Calculated properties

Formula  Case  Functional  Remark  Stable charge state throughout the Ge band gap [e]
Ge dangling bond (backed by two O and one Ge) with added OH near the interface of GeO2 on Ge(001) (model 2)  1.2 Å deep in a-GeO$_2$, measured from interface 1  r²SCAN  one site in one model; shallow levels aren't counted; a lower structure may be missing  0.00
H interstitial near the Ge(001) interface with SiO$_2$  amorphous SiO$_2$ layer, 5.6 Å away from interface 2, bonded to 1 oxygen when the charge is +1 and to 1 silicon when it is -1  HISS  one site in one model; shallow levels aren't counted; its depth differs with its charge  1
a Ge dangling bond (backed by three Ge) with P in place of the Ge near the interface of HfO2 on Ge(001)  0.6 Å into the Ge from interface 2, the lower (001) face of Ge against HfO2  HSE06  one site in one model; shallow levels aren't counted; includes a wider rearrangement of the stack  0.00
V_O–2F complex near the Al$_2$O$_3$/Ge(001) interface  0.4 Å into amorphous Al$_2$O$_3$ from interface 1, the upper Ge(001) face against Al$_2$O$_3$  HISS  one site in one model; shallow levels aren't counted  0.00